Calculated properties

amorphous multicomponent oxide with In, Ga and Zn cations in a mole ratio of 2:2:1, Ga atom (with a share of the trapped electrons; neighbours O at 1.95, 2.03 and 2.03 Å; nearest metal Zn at 2.50 Å; 2.89 Å from the defect) at interstitial H (charge -1; as a hydroxyl; nearest metals Zn at 2.5 Å, In at 2.7 Å, In at 2.8 Å, Ga at 2.9 Å and Zn at 2.9 Å) / r2SCAN meta-GGA (remark: a learned potential made the glass; it may ionize in a larger cell; metals trap two of the electrons, and in HSE06 such forms are almost never as stable as charge +1; includes a lasting rearrangement of the glass) / gain of s electrons in the atom's sphere (relative to the same atom without the defect): 0.17
amorphous multicomponent oxide with In, Ga and Zn cations in a mole ratio of 1:2:1, In atom (with a share of the trapped electrons; neighbours O at 2.09, 2.18, 2.24, 2.33 and 2.39 Å; nearest metal Ga at 2.59 Å; 1.96 Å from the defect) at an O vacancy (charge 0; the missing O was bonded to 1 In, 1 Ga and 1 Zn; nearest metals Ga at 1.6 Å, Zn at 1.8 Å, In at 2.0 Å, Zn at 3.4 Å and Ga at 3.5 Å) / r2SCAN meta-GGA (remark: a learned potential made the glass) / gain of s electrons in the atom's sphere (relative to the same atom without the defect): 0.07